Within DFT (PBE), hexagonal HfNb2Mo3N6 (space group P-6m2) (P-6m2 ordering, 17% unlike pairs) (remark: doubtful: it includes the strain energy of another functional's geometry) is found to have an energy of formation of -0.8 eV/atom.